* VMnIrNi (Pmmm, #47), +2% [100] uniaxial strain: MACE-MPA-0 (machine-learned potential) (remark: without LO-TO splitting) highest zone-center phonon frequency 251 cm-1